CdZn5S5O in P3m1 by AM05 (remark: doubtful: it includes the strain energy of another functional's geometry) → energy of mixing from CdZn5O6 and CdZn5S6 in the P3m1 structure 65.06 meV/atom